Computed values

HSE06 on r2SCAN geometries predicts that an In atom (bonded to 5 O and 1 H; to 5 O without the defect; 1.93 Å from the defect) at an O vacancy holding two H (charge 0; as one H on metal and a hydroxyl; the missing O was bonded to 3 In; nearest metals In at 2.0 Å, In at 2.1 Å, In at 2.3 Å, Zn at 3.0 Å and Zn at 3.2 Å) in InGaZnO₄ in the amorphous phase (remark: such values missed their lab check, which had only other elements; a learned potential made the glass; it may ionize in a larger cell; includes a lasting rearrangement of the glass) has a C_Q(¹¹⁵In) of 176 MHz.